| compound | symmetry | theory | result |
|---|---|---|---|
| GdAg6O8Cl | Fm-3m | r2SCAN meta-GGA | net spin moment 0.4 μB per atom |
| RaAu2F12 | #115 | r2SCAN+rVV10 | average volume per atom 17 A^3/atom |
| TmOs2Si2 | #139 | r2SCAN meta-GGA | plasma energy 4.78 eV; RMS Fermi velocity 5.28 ×10⁵ m/s; figure of merit ρ0λ 11.9 ×10⁻¹⁶ Ω m²; lowest Drude plasma frequency 4.46 eV; largest intraband plasma frequency 5.35 eV; ρ × λ (best axis) 9.46 ×10⁻¹⁶ Ω m² |
| H5Se | #8 | r2SCAN+rVV10 | theoretical E_gap 0.0 eV |
| Fe6BP | #5 | r2SCAN meta-GGA | n(Fe 3d) per atom summed over filled states 6.8; normalized first moment of the occupied Fe 3d projected density of states about EF -2.82 eV; n(B 2p) per atom summed over filled states 2.9; normalized first moment of the occupied B 2p projected density of states about EF -4.36 eV; n(P 3p) per atom summed over filled states 3.9; normalized first moment of the occupied P 3p projected density of states about EF -5.87 eV |
| ScMoB2 | #38 | r2SCAN meta-GGA | bare conduction-electron plasma energy Ep 4.44 eV; lowest bare plasma energy over all polarisations 2.55 eV; lowest bulk plasmon energy 20.89 eV; αs (opaque sample) 50 %; visible light transmission (VLT) through a 10 nm film 25 %; energy width ΔE of the hyperbolic window 0.61 eV |
| Mg2(SeO3)F2 | #62 | r2SCAN meta-GGA | average volume per atom 12 A^3/atom |
| LaNi5Ga2 | Immm | r2SCAN meta-GGA | avg. Bader charge (La) 1.46 e; avg. Bader charge (Ni) -0.31 e; avg. Bader charge (Ga) 0.05 e |
| Ca2Ir3Al9 | #63 | r2SCAN meta-GGA | n(Ir 5d) per atom summed over filled states 8.3; normalized first moment of the occupied Ir 5d projected density of states about EF -3.17 eV; n(Al 3p) per atom summed over filled states 2.3; normalized first moment of the occupied Al 3p projected density of states about EF -3.47 eV |
| Ta4AlP | #124 | r2SCAN meta-GGA | σ_abs/V for a small spherical nanoparticle in water at λ = 400–700 nm 11 μm²/μm³; σ_abs/V for a small spherical nanoparticle in water at λ = 700–1350 nm 4.5 μm²/μm³ |
| EuPtGe3 | #107 | r2SCAN meta-GGA | density of states at the Fermi level with spin-orbit coupling 0.42 per eV per atom |
| Mn5C2 | #15 | r2SCAN meta-GGA | stiffness coefficient c11 226 GPa; stiffness coefficient c12 73.8 GPa; stiffness coefficient c13 71.3 GPa; stiffness coefficient c22 269 GPa; stiffness coefficient c23 79.3 GPa; stiffness coefficient c33 320 GPa |